HCOO adsorbed on Mo(321) precovered with 1.8 acac per nm², 1.67 nm² cell, acac: acetylacetonate / rev-vdW-DF2 (remark: the layer has a lower arrangement that the search missed) / nearest surface Mo distance from adsorbate O: 2.15 Å / nearest surface Mo distance from adsorbate C: 2.31 Å / longest O–C bond in the adsorbed species: 1.39 Å / C–H bond length in the adsorbate: 1.10 Å